{"formula": "monoclinic Mo3W4", "sg": "C2/m", "case": "neutral tungsten-site vacancy (site 1 of 2), supercell of 28 atoms", "xc": "r2SCAN", "DOS near E_F (about ±0.4 eV) [states/eV per atom]": 0.535}
{"formula": "TaPd5Zn4", "sg": "P4/mmm", "case": "neutral Ta vacancy, 40-atom cell", "xc": "r2SCAN", "DOS near E_F (about ±0.4 eV) [states/eV per atom]": 0.324}
{"formula": "Li2TlGaSe4", "sg": "I-4", "case": "neutral Ga vacancy, 64-atom cell, from the pure elements", "xc": "r2SCAN+D4", "remark": "doubtful: it includes the strain energy of another functional's geometry", "defect formation energy [eV]": 4.28}
{"formula": "tetragonal Cr2La2CSi2", "sg": "I4/mmm", "xc": "HSE06", "DOS near E_F (about ±0.4 eV) [states/eV per atom]": 0.415}
{"formula": "tetragonal SiS2", "sg": "I-42d", "xc": "HSE06", "calculated maximum bandgap in the neighbourhood of the Fermi energy [eV]": 4.200, "calculated energy of the lowest unoccupied state relative to the highest occupied state [eV]": 4.200}
{"formula": "orthorhombic Ge3Sn5", "sg": "Fmm2", "xc": "PBEsol", "mean atomic volume [Å3/atom]": 30.0}
{"formula": "tetragonal Rh4Cr3", "sg": "I4/mmm", "xc": "PBEsol", "DOS near E_F (about ±0.2 eV) [states/eV per atom]": 0.972}
{"formula": "CaAuGa", "sg": "Imm2", "xc": "r2SCAN", "DOS near E_F (about ±0.2 eV) [states/eV per atom]": 0.459}
{"formula": "hexagonal Ba5As3", "sg": "P6_3/mcm", "xc": "r2SCAN", "lattice parameter a [Å]": 9.507, "lattice constant c [Å]": 7.751, "ρ [g/cc]": 4.988, "⟨d_NN⟩ [Å]": 3.339, "mean As–neighbor distance (7 nearest neighbors) [Å]": 3.418}
{"formula": "monoclinic Ti3Ta5Si8", "sg": "Cm", "xc": "HSE12s+SOC", "calculated energy band gap [eV]": 0.00}
{"formula": "Li2SnF6", "sg": "P42/mnm", "case": "(001) surface, 4.6 Å film", "xc": "HSE06", "ionization potential [eV]": 10.36}
{"formula": "tetragonal CuAg3", "sg": "P4/nmm", "xc": "r2SCAN", "DOS near E_F (about ±0.4 eV) [states/eV per atom]": 0.281}